With r2SCAN+rVV10, we obtain for the reaction O-H* + SbI3 → O-SbI2* + HI (first ligand exchange) on α-cristobalite SiO₂(101) terminated by 4.9 non-geminal single silanol groups per nm² (1.63 nm² cell) (remark: this method missed its lab check on barriers; a higher saddle may lie on the way) an activation energy from the adsorbed state of 0.93 eV, an ETS relative to separated reactants of 0.16 eV, a ΔE‡_rev (adsorbed products) of 0.13 eV and an overall activation energy, largest rise from any state to a later one, with desorption included of 1.22 eV. Calculations on the reaction C2H5* + H* → C2H6(g) (recombinative desorption) at two top atoms that face each other across a trough (Ga-C2H5 and Sb-H) on otherwise adsorbate-free GaSb(110) surface (1.58 nm² cell) with rev-vdW-DF2//r2SCAN+rVV10 (remark: r2SCAN+rVV10 missed its lab check on barriers) yield a forward reaction barrier, Ea,fwd of 0.93 eV and a ΔE‡_rev (adsorbed products) of 1.91 eV. Calculations on the reaction AsH3(g) → AsH2* + H* (dissociative adsorption; AsH2 goes to the Ge atom and H to the P atom) at the two atoms of one dimer (bare Ge and bare P) on clean Ge(001)-2×1 (2.56 nm² cell) with HSE06-D3(BJ)//r2SCAN+rVV10 (remark: r2SCAN+rVV10 missed its lab check on barriers; its electronic state is in doubt; the adsorbed state is at another site) yield an activation energy from the adsorbed state of 0.97 eV. Calculations on the etch step (*Ge)2(*GeH)Ge(OH) + HF(g) + H2O(g) → (*Ge)(*GeH)GeF(OH) + *GeH + H2O(g) (HF breaking the Ge-Ge back bond, with H2O as the proton's relay) on Ge(100)-2×1 with each dimer capped by one OH and one H and all OH aligned along one side of the row (at the Ge that starts bonded to O at 1.80, Ge at 2.44, Ge at 2.45 and Ge at 2.52 Å, whose 2.44 Å bond breaks, 1.28 nm² cell) with HSE06-D3(BJ)//r2SCAN+rVV10 with a ωB97M-V cluster correction (remark: r2SCAN+rVV10 missed its lab check on barriers; a higher saddle may lie on the way) yield an activation energy from the adsorbed state of 2.30 eV, a TS energy relative to isolated reactants of 0.85 eV and a ΔE‡_rev (adsorbed products → TS) of 1.46 eV. Calculations on the ligand transfer F* + HCl → Cl* + HF, which hands Cl to a top Y atom (originally bonded to 8 F) on (010) surface of YF₃ (1.66 nm² cell) with RPBE//r2SCAN+rVV10 (remark: r2SCAN+rVV10 missed its lab check on barriers; a lower path may exist) yield an activation energy from the adsorbed state of 0.52 eV, a transition state energy with respect to the separated reactants of 0.56 eV and a barrier for the reverse step, starting from the adsorbed products of 0.26 eV. Calculations on the etch step (*C)Si(OH)3 + H2O(g) + H2O(g) → *CH + H2O(g) + Si(OH)4(g) (H2O breaking the last Si-C back bond, with a second H2O as the proton's relay; once the site has reacted with 2 H2O) on hydrogen-terminated 4H-SiC(0001) with one Si-H bond per top-layer Si atom (0.98 nm² cell) with HSE06-D3(BJ)//r2SCAN+rVV10 (remark: r2SCAN+rVV10 missed its lab check on barriers; on the hexagonally stacked one of this polytype's two terraces; other bonds change too) yield an activation energy from the adsorbed state of 2.56 eV, a TS energy relative to isolated reactants of 1.46 eV and an overall activation energy (maximum energy rise from any state to any later state, desorption included) of 2.56 eV. Calculations on the etch step (*N)(*O)2SiF + HF(g) + H2O(g) → (*N)(*O)SiF2 + *OH + H2O(g) (HF breaking the Si-O back bond, with H2O as the proton's relay) on amorphous Si₂N₂O surface with 1.7 NH₂/nm², 3.4 OH/nm² and 3.4 NH/nm² (at the Si that starts bonded to F at 1.59, O at 1.62, O at 1.62 and N at 1.70 Å, whose 1.62 Å bond breaks, 1.18 nm² cell) with HSE06-D3(BJ)//r2SCAN+rVV10 (remark: r2SCAN+rVV10 missed its lab check on barriers; a higher saddle may lie on the way; a lower path may exist; its edge-sharing tetrahedra may be unusually reactive; one patch of a glass that a learned potential made; one site of one small amorphous model; the surface is metastable, as it has a lower form) yield an activation energy from the adsorbed state of 2.35 eV, a TS energy relative to isolated reactants of 0.91 eV and a ΔE‡_rev (adsorbed products → TS) of 1.64 eV. With rev-vdW-DF2//r2SCAN+rVV10, we obtain for the ligand transfer O* + PCl3 → O-PCl2* + Cl*, which hands Cl to a top Y atom (originally bonded to 5 O) on bare (111) facet of bixbyite-structured Y₂O₃ (1.94 nm² cell) (remark: not checked against measurements; a barrierless path may exist; a lower path may exist; the ligand ends on another atom) an activation energy from the adsorbed state of 0.12 eV, a transition state energy with respect to the separated reactants of -0.69 eV, a reverse barrier of 2.60 eV and an overall energy barrier (largest energy rise from any state to any later state) of 0.12 eV. Calculations on the etch step (*Si)3Si(OH) + H2O(g) → (*Si)2Si(OH)2 + *SiH (H2O breaking the Si-Si back bond) on Si(111):OH (one OH bound to each first-layer Si) (1.15 nm² cell) with HSE06-D3(BJ)//r2SCAN+rVV10 (remark: r2SCAN+rVV10 missed its lab check on barriers) yield an activation energy from the adsorbed state of 2.02 eV, a TS energy relative to isolated reactants of 1.22 eV and a reverse barrier of 1.54 eV. Calculations on the reaction PH3(g) → PH2* + H* (dissociative adsorption; PH2 goes to the N atom and H to the In atom) at two bonded surface atoms (bare In and bare N) on clean InN(10-10) (1.61 nm² cell) with r2SCAN+rVV10 (remark: this method missed its lab check on barriers) yield an activation energy from the adsorbed state of 0.70 eV, an ETS relative to separated reactants of -0.51 eV and a reverse barrier of 1.72 eV. Calculations on the reaction O-AlMe2* + H2O → O-AlMe(OH)* + CH4 (co-reactant's ligand exchange; following O-H* + AlMe3 → O-AlMe2* + CH4; the grafted Al is bonded to two O and one OH of the surface) on hydroxylated HfO₂(001) of the monoclinic phase, with 7.6 bridging OH groups per nm² (1.06 nm² cell) with HSE06-D3(BJ)//r2SCAN+rVV10 (remark: r2SCAN+rVV10 missed its lab check on barriers; the barrier may be largely the molecule's release from another site) yield an activation energy from the adsorbed state of 1.17 eV, a TS energy relative to isolated reactants of 0.17 eV and a ΔE‡_rev (adsorbed products → TS) of 1.90 eV. With RPBE//r2SCAN+rVV10, we obtain for the reaction Si-H* + SiCl4 → Si-SiCl3* + HCl (ligand exchange on a hydrogen-ended surface) on dimerized Si₀.₅Ge₀.₅(100)-2×1 with one H adsorbed at each end of every dimer (1.22 nm² cell) (remark: not checked against measurements; one random arrangement of the alloy) an activation energy from the adsorbed state of 2.42 eV, an ETS relative to separated reactants of 2.68 eV, a ΔE‡_rev (adsorbed products) of 1.83 eV and an overall activation energy, largest rise from any state to a later one, with desorption included of 2.68 eV. With r2SCAN+rVV10, we obtain for the reaction F* + SiF3* → SiF4 (ligand's removal by a reducing agent's fragment; following SiF4 → SiF3* + F*; the grafted Si is bonded to one Al of the surface) on bare Al(111) (1.10 nm² cell) (remark: not checked against measurements; the reference surface isn't in its lowest form) a forward reaction barrier, Ea,fwd of 0.37 eV. Calculations on the reaction Al(CH3)3(g) → Al(CH3)2* + CH3* (dissociative adsorption; Al(CH3)2 goes to the Ga atom and CH3 to the As atom) at two top atoms that face each other across a trough (bare Ga and bare As) on clean (110) face of GaAs (1.35 nm² cell) with r2SCAN+rVV10 (remark: this method missed its lab check on barriers) yield an activation energy from the adsorbed state of 2.28 eV, an ETS relative to separated reactants of 1.05 eV and a reverse barrier of 1.06 eV. Calculations on the reaction H(g) + H* → H2(g) (abstraction by a radical) at a surface C atom on H-terminated diamond(110) (1.07 nm² cell) with rev-vdW-DF2//r2SCAN+rVV10 (remark: r2SCAN+rVV10 missed its lab check on barriers) yield an activation energy from the adsorbed state of -0.03 eV, an ETS relative to separated reactants of -0.18 eV, a ΔE‡_rev (adsorbed products) of 0.43 eV and an overall activation energy, largest rise from any state to a later one, with desorption included of 0.09 eV. Calculations on the reaction Si-Si + CH3OH → Si-OCH3 + H-Si of one molecule with one Si-Si bond in amorphous hydrogenated silicon with 10 at.% hydrogen content (simulated as H₁₂Si₁₀₈) (at one 2.36 Å bond picked as typical, with the attacked Si bonded to 4 Si, and the leaving Si to 4 Si at angles of 88°, 102° and 111° to the bond) with r2SCAN+rVV10 (remark: barely checked against measurements; a learned potential made the glass; probably about 0.2 eV too low, to judge by coupled cluster on molecules; the highest of 3 saddles) yield a reaction barrier measured from the molecule's most stable state beside the bond of 3.02 eV. With RPBE//r2SCAN+rVV10, we obtain for the ligand transfer Cl* + Hhfac → hfac* + HCl, which hands hfac to a top Cu atom (originally bonded to 3 Cl) on (110) surface of CuCl (1.60 nm² cell) (remark: r2SCAN+rVV10 missed its lab check on barriers; a lower path may exist; no saddle was found; the product has a lower form; the whole slab distorted, so it may not be the real surface) an activation energy from the adsorbed state of 0.99 eV and an overall energy barrier, desorption included (largest energy rise from any state to any later state) of 1.60 eV. With r2SCAN+rVV10, we obtain for the reaction H2 → H* + H* (dissociative adsorption) on bare Ti(0001) (1.19 nm² cell) (remark: this method missed its lab check on barriers; no saddle was found; r2SCAN+rVV10's magnetism here may be an artefact; the barrier from the intact adsorbed state is unknown) a barrier height with respect to the start of the path of 0.00 eV. With r2SCAN+rVV10, we obtain for the reaction SiH2Cl* → SiH2* + Cl* (decomposition of an adsorbed fragment; the group's Cl moves to a surface Si atom that is three or more bonds from its site, and its Si atom bonds to a surface Si atom that is two bonds from its site) at the two atoms of one dimer (Si-SiH2Cl and Si-Cl) on otherwise clean Si(001)-2×1, with one P atom in the nearest like top site that isn't bonded to the site (2.36 nm² cell) (remark: this method missed its lab check on barriers; a state with two lone dangling bonds may have a lower, spin-polarized form; may be too high, as neighbouring dimers tilt alike at a saddle; the reference surface relaxed to a lower form) a forward reaction barrier, Ea,fwd of 0.67 eV. With RPBE//r2SCAN+rVV10, we obtain for the ligand transfer Cl* + SiI(CH3)3 → I* + SiCl(CH3)3, which hands I to a top Ni atom (originally bonded to 5 Cl) on (101̄4) surface of NiCl₂ (1.44 nm² cell) (remark: r2SCAN+rVV10 missed its lab check on barriers) an activation energy from the adsorbed state of 1.20 eV, a transition state energy with respect to the separated reactants of 1.33 eV and a barrier for the reverse step, starting from the adsorbed products of 0.55 eV. With r2SCAN+rVV10, we obtain for the reaction PH2C(CH3)3(g) → PHC(CH3)3* + H* (dissociative adsorption; PHC(CH3)3 goes to the In atom and H to the As atom) at two bonded surface atoms (bare In and bare As) on clean (110) face of InAs (1.57 nm² cell) (remark: this method missed its lab check on barriers) an activation energy from the adsorbed state of 1.49 eV, an ETS relative to separated reactants of 0.39 eV and a reverse barrier of 0.93 eV. With r2SCAN+rVV10, we obtain for the reaction N-SiH2(NHtBu)* + NH2 → N-SiH(NHtBu)* + NH3 (hydrogen abstraction by a radical; following N-H* + SiH2(NHtBu)2 → N-SiH2(NHtBu)* + tBuNH2; the grafted Si is bonded to one NH of the surface) on β-Si₃N₄(0001) functionalized with 6.0 NH₂ and 6.0 NH per square nanometer (1.50 nm² cell) (remark: not checked against measurements) an activation energy from the adsorbed state of 0.09 eV, a TS energy relative to isolated reactants of -0.21 eV, a ΔE‡_rev (adsorbed products → TS) of 0.88 eV and an overall activation energy (maximum energy increase from any state to any later state, including desorption) of 0.31 eV. Calculations on the ligand transfer F* + GaCl3 → Cl* + GaFCl2, which hands Cl to a top Mg atom (originally bonded to 5 F) on (110) surface of MgF₂ (1.58 nm² cell) with HSE06-D3(BJ)//r2SCAN+rVV10 (remark: r2SCAN+rVV10 missed its lab check on barriers; no saddle was found; the ligand ends on another atom) yield an activation energy from the adsorbed state of 2.42 eV. Calculations on the ligand transfer F* + NbCl5 → Cl* + NbFCl4, which hands Cl to a top Al atom (originally bonded to 2 O and 2 F) on F-covered amorphous Al₂O₃ (7.2 F atoms/nm²) (1.11 nm² cell) with RPBE//r2SCAN+rVV10 (remark: r2SCAN+rVV10 missed its lab check on barriers; a higher saddle may lie on the way; one patch of a glass that a learned potential made; the surface is metastable, as it has a lower form) yield an activation energy from the adsorbed state of 0.60 eV, a transition state energy with respect to the separated reactants of 0.55 eV, a barrier for the reverse step, starting from the adsorbed products of 0.07 eV and an overall energy barrier, desorption included (largest energy rise from any state to any later state) of 0.60 eV.